First-principles data

amorphous InGaZnO4 of low density (4.75 g/cm³), O atom (bonded to 3 In at 2.12 to 2.38 Å), defect-free, quenched sample 3
functional: r²SCAN with semicore states
remark: such values missed their lab check; a learned potential made the glass
C_Q(¹⁷O): 5.67 MHz